Simulation summary

Q: What does r2SCAN ΔSCF on r2SCAN+rVV10 geometries give for a C atom (in C6H16HfN2; bonded to 3 H and N; one of 2 alike) of the adsorbed product of the step O-H* + O-Hf(NEtMe)3* → (O)2Hf(NEtMe)2* + HNEtMe (earlier: Hf(NEtMe)4 binds at O-H and loses NEtMe as HNEtMe) on am-SiO2 with a surface OH concentration of 4.1 per nm² (coverage 0.69 × 10¹⁴ cm⁻²) (remark: not checked against measurements; one small patch, and a learned potential made the glass; the surface is metastable, as it has a lower form; the product may have lower forms)?
A: The core-level C 1s binding-energy shift relative to C bonded to 3 H and N in gaseous Hf(NEtMe)4, a mean over 4 such atoms is 0.16 eV, the ΔBE_initial(C 1s) vs. C bonded to 3 H and N in gas-phase Hf(NEtMe)4, 4-atom mean is 0.68 eV and the C 1s core-level shift, final-state (screening) term, referenced to the average over 4 C bound to 3 H and N in gaseous TEMAH is -0.52 eV.